Simulation summary

Ba3Pd3Ga8 [Immm, no. 71]
functional: r²SCAN
color coordinate L*: 80
CIELAB a* (+ red, − green): 0.00
yellowness (b*): 4
C*_ab: 4

BaV4O9 [P2/c, no. 13]
functional: r2SCAN+U
zz component of the Ba electric-field-gradient tensor in its principal axis system: -7.52 ×10²¹ V/m²
EFG asymmetry (Ba): 0.36
magnitude of C_Q(Ba): 42.9 MHz
max. NQR freq. (Ba): 21.9 MHz

C8H17NO2 [P21]
functional: r2SCAN+rVV10
second-order elastic constant C46: 1.3 GPa

IrZnIn4 [I4/mcm, no. 140]
functional: r²SCAN
R(450 nm): 56 %
R(550 nm): 51 %
R(633 nm): 48 %
R(650 nm): 47 %

Dy2Rh3Ge5 [Ibam]
functional: r²SCAN
Fermi-level density of states: 0.45 per eV per atom

BaB2O4 [Pbcn, no. 60]
functional: r2SCAN shifted to the HSE06 gap
refractive index n_a at 589 nm: 1.67
real part of the refractive index for E ∥ b at 589 nm: 1.64
c-axis refractive index at 589 nm: 1.58
observed: BaB2O4 (R3c): refractive index 1.6551 (at 1064 nm, in the basal plane); BaB2O4 (β, R3c): refractive index 1.62 (single crystal, at 266 nm, along c, 293 K)

Y2PdAg3 [Pmm2, no. 25]
functional: r²SCAN
Y 4d contribution to N(E_F) in states per eV per Y atom: 1.16
Pd 4d contribution to N(E_F) in states per eV per Pd atom: 0.15
Ag 4d contribution to N(E_F) in states per eV per Ag atom: 0.047

VCr2Ir5 [Immm, no. 71]
functional: r²SCAN
V atomic magnetic moment μ(V): -0.23 μ_B